DFT results

1. Sr2BaBN3 [P4/mmm, tetragonal]: r2SCANh computed Eg 0.87 eV